Calculated properties

PBE+D3 predicts that the (110) surface of LaO (Fm-3m) (10.8 Å film) has a WF of 2.45 eV.